P4/nmm TaMoN(001) on F-43m CdSe(100); r2SCAN+rVV10; minimum distance across the interface d_min: 2.43 angstrom; interfacial dipole shift: -1.06 eV
Pnnm FeAs₂(010) with a Pnnm Pd₂B(101) overlayer; r2SCAN+rVV10; minimum distance across the interface d_min: 2.54 angstrom; interfacial dipole shift: 0.263 eV
C2/c VS₄(010) with a Fm-3m Al(110) overlayer; r2SCAN+rVV10; minimum distance across the interface d_min: 2.26 angstrom; interfacial dipole shift: -0.359 eV
Fm-3m NbC(100) on P2/c ScTaO4(010); r2SCAN+rVV10; minimum distance across the interface d_min: 2.23 angstrom; interfacial dipole shift: 0.347 eV
Pm-3m FeCo(110) on Cmcm BaZnOS(011); r2SCAN+rVV10; minimum distance across the interface d_min: 2.28 angstrom; interfacial dipole shift: 1.57 eV
Cmcm AgCuS(010) with a Fm-3m Al(100) overlayer; r2SCAN+rVV10; minimum distance across the interface d_min: 2.32 angstrom; interfacial dipole shift: -0.791 eV
P6₃/mmc MoSe₂(0001) with a P-3m1 TiSe₂(0001) overlayer; r2SCAN+rVV10; minimum distance across the interface d_min: 3.47 angstrom; interfacial dipole shift: 0.241 eV
P2₁/m PbTi₃O₇(001) with a P6₃/mmc Cd(0001) overlayer; r2SCAN+rVV10; minimum distance across the interface d_min: 2.39 angstrom; interfacial dipole shift: -0.594 eV
F-43m CdSe(110) with a P6₃/mmc Hf₃Al₃C₅(0001) overlayer; r2SCAN+rVV10; minimum distance across the interface d_min: 2.46 angstrom; interfacial dipole shift: -1.60 eV
P2₁/c As₂Se₃(010) with a P4/mmm TiAlN₂(110) [rock salt (100)] overlayer; r2SCAN+rVV10; minimum distance across the interface d_min: 2.53 angstrom; interfacial dipole shift: -2.21 eV
P6₃22 CaTa₄O₁₁(10-12) with a Fm-3m NbN(100) overlayer; r2SCAN+rVV10; minimum distance across the interface d_min: 2.00 angstrom; interfacial dipole shift: -1.11 eV
Pmc2₁ AlGaN₂(010) [wurtzite (10-10)] with a P4/nmm ZrSiS(001) overlayer; r2SCAN+rVV10; minimum distance across the interface d_min: 1.77 angstrom; interfacial dipole shift: 0.524 eV
P-3m1 CaCd2As2(0001) on Fd-3m Si(111); r2SCAN+rVV10; minimum distance across the interface d_min: 2.44 angstrom
P6₃/mmc Sc₂O₂S(0001) with a R-3m PdCoO₂(0001) overlayer, coincidence cell 2; r2SCAN+rVV10; minimum distance across the interface d_min: 2.06 angstrom; interfacial dipole shift: 0.570 eV
R-3m RbLuO₂(0001) with a Pm-3m YPd₃(111) overlayer; r2SCAN+rVV10; minimum distance across the interface d_min: 3.30 angstrom; interfacial dipole shift: 2.81 eV
C2/m Nb2Se(001) on Pca21 HfO2(110); r2SCAN+rVV10; minimum distance across the interface d_min: 2.09 angstrom; interfacial dipole shift: 0.502 eV
P4/ncc Sr₃SiO₅(110) with a P-6m2 MoP(0001) overlayer; r2SCAN+rVV10; minimum distance across the interface d_min: 1.57 angstrom; interfacial dipole shift: 4.04 eV
I-42m Cu₂CdGeSe₄(001) with a Pbcn FeAl₃Si₂(001) overlayer; r2SCAN+rVV10; minimum distance across the interface d_min: 2.33 angstrom; interfacial dipole shift: 0.768 eV
Cmcm AgCuS(010) with a Pm-3m ScAl₃(100) overlayer; r2SCAN+rVV10; minimum distance across the interface d_min: 2.52 angstrom; interfacial dipole shift: -1.59 eV
Fm-3m Al(111) on P-62m CaAgAs(10-10); r2SCAN+rVV10; minimum distance across the interface d_min: 2.54 angstrom; interfacial dipole shift: 0.406 eV
R-3m PtTe(0001) on Pn-3m SiC2N4(100); r2SCAN+rVV10; minimum distance across the interface d_min: 2.13 angstrom; interfacial dipole shift: -1.96 eV
Pm-3m NiAl(110) on C2/c ZrMo2O8(001); r2SCAN+rVV10; minimum distance across the interface d_min: 1.88 angstrom; interfacial dipole shift: -0.151 eV
Pnna BiNbO₄(010) with a P6₃mc MoN(11-20) overlayer; r2SCAN+rVV10; minimum distance across the interface d_min: 2.08 angstrom; interfacial dipole shift: 1.15 eV
Pm-3m K₃OI(100) with a P4/mmm TiAl(110) overlayer; r2SCAN+rVV10; minimum distance across the interface d_min: 1.77 angstrom; interfacial dipole shift: 3.55 eV